Calculated properties

Task: estimate the RPA@r2SCAN result for rhombohedral PdNiMg2O6 (space group R3, No. 146).
Answer: energy of mixing ΔE_mix (reference states: MgNiO3 and MgPdO3, both in space group R-3) 7.880 meV/atom